First-principles data

At the PBEsol+D3(BJ) level, Ba₂SnPbO₆ [C2/m] (uniaxial [100] strain of +2%) shows a cell volume per atom of 15.0 Å^3/atom.

At the DFT (PBEsol) level, TaAgZn₂ [P4mm] shows a DOS near EF (about ±0.2 eV) of 0.324 states/eV per atom, a ⟨vF⟩ of 6.897 10⁵ m/s, a shear modulus (VRH average) of 60.95 GPa, a Young's modulus E in the Hill approximation of 159.5 GPa, a C11 of 231.9 GPa and a C12 of 94.45 GPa.